DFT results

crystal  case  theory  minimum Wiberg bond index between Ni and the ligand's amino N  highest Wiberg bond order from Ni to the ligand's amine N  Wiberg bond index for Ni–O(aqua)
aqueous [Ni(C6H18N4)(H2O)2]²⁺  octahedral, triplet, ligand bound by 4 amine N; ligand, in any protonation state: triethylenetetramine  ωB97M-V/SMD//B3LYP-D4 with no outer waters  0.21  0.22  0.13